Q: What does HSE06 give for rhombohedral TaBa3NaO6 (space group R-3c)?
A: The calculated E_g (direct) is 4.93 eV, the calculated E_g^SOC is 4.93 eV and the calculated SOC-corrected minimum direct gap is 4.93 eV.

Task: estimate the r2SCAN+rVV10 result for Cs2PbCuCl5 (space group Cmc21).
Answer: calculated E_g (direct) 2.21 eV and calculated E_g^SOC 1.63 eV

Q: What does HSE06 give for C11H17NO6 (space group P21)?
A: The calculated E_g (direct) is 6.50 eV and the calculated E_g^SOC is 6.45 eV.

Q: What does HSE06 give for KBiCl4 (space group C2/c)?
A: The calculated E_g (direct) is 4.84 eV, the calculated E_g^SOC is 3.65 eV and the calculated SOC-corrected minimum direct gap is 3.71 eV.

Q: What does HSE06 give for K2ReBr4F2 (space group C2/m)?
A: The calculated E_g (direct) is 2.73 eV.

Task: estimate the HSE06 result for K6NiBr8 (space group Fm-3m).
Answer: calculated E_g (direct) 4.18 eV

Task: estimate the HSE06 result for trigonal ScPdRbCl6 (space group P312).
Answer: calculated E_g (direct) 3.49 eV

Task: estimate the r2SCAN+U result for trigonal UGaNaCl6 (space group P-31c).
Answer: calculated E_g (direct) 1.72 eV and calculated E_g^SOC 1.34 eV

Task: estimate the HSE06 result for CsNaZn3O4 (space group Cm).
Answer: calculated E_g (direct) 3.13 eV and calculated E_g^SOC 3.13 eV

Q: What does HSE06 give for rhombohedral V2Li3Na3F12 (space group R-3c)?
A: The calculated E_g (direct) is 3.65 eV.

Task: estimate the HSE06 result for monoclinic FeNaN (space group P2_1/c).
Answer: calculated E_g (direct) 2.48 eV

Q: What does HSE06 give for Tl4YCl7 (space group C2/m)?
A: The calculated E_g (direct) is 4.10 eV, the calculated E_g^SOC is 3.69 eV and the calculated SOC-corrected minimum direct gap is 3.91 eV.

Q: What does HSE06 give for orthorhombic UAgErS4 (space group Imma) (remark: 4f levels left out)?
A: The calculated E_g (direct) is 1.97 eV.

Task: estimate the HSE06 result for monoclinic BeNaF3 (space group C2/c).
Answer: calculated E_g (direct) 9.55 eV and calculated E_g^SOC 9.54 eV

Q: What does HSE06 give for orthorhombic NpBi2O6 (space group Pnnm)?
A: The calculated E_g (direct) is 3.05 eV.

Q: What does HSE06 give for triclinic C5H5F5O2Zn (space group P-1)?
A: The calculated E_g (direct) is 4.41 eV and the calculated E_g^SOC is 4.41 eV.

Task: estimate the HSE06 result for Na4ZnFeO6 (space group C2).
Answer: calculated E_g (direct) 1.13 eV

Task: estimate the HSE06 result for rhombohedral PtSrF6 (space group R-3m).
Answer: calculated E_g (direct) 4.87 eV, calculated E_g^SOC 4.54 eV and calculated SOC-corrected minimum direct gap 4.58 eV

Q: What does HSE06 give for rhombohedral MnAg2TeO6 (space group R3)?
A: The calculated E_g (direct) is 2.59 eV and the calculated E_g^SOC is 2.44 eV.

Task: estimate the HSE06 result for FeTi2O5 (space group C2/c).
Answer: calculated E_g (direct) 2.04 eV

Q: What does HSE06 give for cubic UPbF6 (space group Fm-3m)?
A: The calculated E_g (direct) is 3.61 eV.

Task: estimate the GW (G0W0@r2SCAN) result for orthorhombic LiAlC2N4 (space group Pbcn).
Answer: calculated E_g (direct) 6.36 eV, quasiparticle residue at the top of the valence band 0.81 and QP renormalization factor Z_CBM 0.83

Task: estimate the HSE06 result for orthorhombic VTl3Se2S2 (space group Fmm2).
Answer: calculated E_g (direct) 2.05 eV, calculated E_g^SOC 2.00 eV and calculated SOC-corrected minimum direct gap 2.00 eV

Q: What does r2SCAN+U+rVV10 give for monoclinic Mn2MgBr6 (space group C2/m)?
A: The calculated E_g (direct) is 3.69 eV.

Q: What does HSE06 give for eveite Mn2AsO5H?
A: The calculated E_g (direct) is 3.16 eV.

Task: estimate the HSE06 result for monoclinic YNaAs2O7 (space group C2).
Answer: calculated E_g (direct) 5.88 eV and calculated E_g^SOC 5.79 eV

Q: What does HSE06 give for triclinic C18H4CuF10N2O4 (space group P-1)?
A: The calculated E_g (direct) is 3.36 eV.

Task: estimate the HSE06 result for Ag2ThBr8 (space group C2/m).
Answer: calculated E_g (direct) 2.72 eV, calculated E_g^SOC 2.69 eV and calculated SOC-corrected minimum direct gap 2.69 eV

Q: What does HSE06 give for monoclinic C2H6FeO6 (space group P2_1/c)?
A: The calculated E_g (direct) is 3.60 eV.

Task: estimate the HSE06 result for trigonal W2AlRbO8 (space group P-3m1).
Answer: calculated E_g (direct) 6.31 eV, calculated E_g^SOC 6.28 eV and calculated SOC-corrected minimum direct gap 6.28 eV

Task: estimate the HSE06 result for rhombohedral AuLi4I5 (space group R3m).
Answer: calculated E_g (direct) 2.18 eV, calculated E_g^SOC 2.00 eV and calculated SOC-corrected minimum direct gap 2.00 eV

Task: estimate the HSE06 result for triclinic C22H22N4NiO4 (space group P-1).
Answer: calculated E_g (direct) 2.98 eV